HSE06 on r2SCAN geometries run on amorphous InGaO_x (In/Ga = 3/1), In atom (bonded to 6 O; 3.49 Å from the defect) at interstitial H (charge -1; as H on metal; nearest metals In at 1.9 Å, In at 2.0 Å, In at 3.2 Å, In at 3.4 Å and In at 3.5 Å) (remark: such values missed their lab check, which had only other elements; a learned potential made the glass; usually not the lowest form at this charge) finished: ¹¹⁵In NMR quadrupolar coupling parameter C_Q = 149 MHz
HSE06 on r2SCAN geometries run on amorphous InGaZnO_x (In/Ga/Zn molar ratio 3/1/2), In atom (bonded to 5 O; 3.39 Å from the defect) at an O vacancy (charge 0; the missing O was bonded to 1 In, 1 Ga and 2 Zn; nearest metals Ga at 1.8 Å, Zn at 1.9 Å, Zn at 2.4 Å, In at 2.5 Å and In at 3.4 Å) (remark: such values missed their lab check, which had only other elements; a learned potential made the glass) finished: ¹¹⁵In NMR quadrupolar coupling parameter C_Q = 209 MHz
LAK on r2SCAN geometries run on a-InGaZnO4 (cooling rate 270 K/ps), In atom (bonded to 5 O; to 6 O without the defect; 2.42 Å from the defect) at an O vacancy (charge 0; the missing O was bonded to 2 In and 1 Zn; nearest metals Zn at 1.7 Å, In at 1.9 Å, In at 2.4 Å, Zn at 2.9 Å and Zn at 3.1 Å) (remark: such values missed their lab check, which had only other elements; a learned potential made the glass; the sign means little, as η is near 1) finished: ¹¹⁵In NMR quadrupolar coupling parameter C_Q = -119 MHz
LAK on r2SCAN geometries run on amorphous InGaZnO_x (In/Ga/Zn molar ratio 4/2/3), In atom (bonded to 5 O; to 6 O without the defect; 2.48 Å from the defect) at an O vacancy holding one H (charge +1; as H on metal; the missing O was bonded to 3 In and 1 Zn; nearest metals In at 1.9 Å, Zn at 2.0 Å, In at 2.5 Å, In at 3.1 Å and Zn at 3.5 Å) (remark: such values missed their lab check, which had only other elements; a learned potential made the glass) finished: ¹¹⁵In NMR quadrupolar coupling parameter C_Q = 233 MHz